Simulation summary

gaseous IrCp(CO), name: carbonyl(cyclopentadienyl)iridium / binary-encounter-Bethe (BEB) theory on G0W0 levels//ωB97X-D3(BJ) (remark: not checked against measurements; a ground state's spin is unsure) / Maxwellian electron-impact ionization rate coefficient at Te = 2 eV 1.4e-15 m³/s / Maxwellian electron-impact ionization rate coefficient at Te = 3 eV 8e-15 m³/s / Maxwellian electron-impact ionization rate coefficient at Te = 5 eV 4e-14 m³/s / Maxwellian electron-impact ionization rate coefficient at Te = 10 eV 1.7e-13 m³/s
gaseous RhCp(CO)(thf), name: carbonyl(cyclopentadienyl)(tetrahydrofuran)rhodium / binary-encounter-Bethe (BEB) theory on Hartree-Fock orbitals with an ωB97M-V threshold (remark: not checked against measurements) / Maxwellian electron-impact ionization rate coefficient at Te = 2 eV 1.8e-15 m³/s / Maxwellian electron-impact ionization rate coefficient at Te = 3 eV 9.1e-15 m³/s / Maxwellian electron-impact ionization rate coefficient at Te = 5 eV 4.5e-14 m³/s / Maxwellian electron-impact ionization rate coefficient at Te = 10 eV 2.1e-13 m³/s
gaseous ZrCl3(OSiMe3), name: trichloro(trimethylsiloxo)zirconium / binary-encounter-Bethe (BEB) theory on G0W0 levels//ωB97X-D3(BJ) (remark: not checked against measurements) / Maxwellian electron-impact ionization rate coefficient at Te = 2 eV 4.4e-16 m³/s / Maxwellian electron-impact ionization rate coefficient at Te = 3 eV 4.6e-15 m³/s / Maxwellian electron-impact ionization rate coefficient at Te = 5 eV 3.5e-14 m³/s / Maxwellian electron-impact ionization rate coefficient at Te = 10 eV 1.9e-13 m³/s
gaseous ZrF(OH)3, name: fluorotrihydroxozirconium / binary-encounter-Bethe (BEB) theory on G0W0 levels//ωB97X-D3(BJ) (remark: not checked against measurements) / Maxwellian electron-impact ionization rate coefficient at Te = 2 eV 1.4e-16 m³/s / Maxwellian electron-impact ionization rate coefficient at Te = 3 eV 1.4e-15 m³/s / Maxwellian electron-impact ionization rate coefficient at Te = 5 eV 1.1e-14 m³/s / Maxwellian electron-impact ionization rate coefficient at Te = 10 eV 6.7e-14 m³/s